Simulation summary

* low-density amorphous InGaZnO4 (5.24 g/cm³), Ga atom (bonded to 4 O; 3.96 Å from the defect) at interstitial H (charge -1; as H on metal; nearest metals In at 1.9 Å, In at 2.1 Å, Ga at 3.1 Å, Zn at 3.3 Å and Zn at 3.5 Å): r2SCAN (remark: such values missed their lab check; a learned potential made the glass; usually not the lowest form at this charge) C_Q(⁷¹Ga) -13.2 MHz, electric field gradient asymmetry parameter 0.69